compound & space group & method & remark & result \\
\hline
IrPb & P63/mmc & HISS & - & mean density of states in a window of roughly ±0.4 eV centred on E_F 0.322 states/eV per atom \\
Sr2Mn2SnGe & Imma & HSE06 & not the ground state & mean density of states in a window of roughly ±0.4 eV centred on E_F 0.258 states/eV per atom; DOS spin polarization near E_F -32.81 %; max. atomic spin moment m_s 4.567 μ_B \\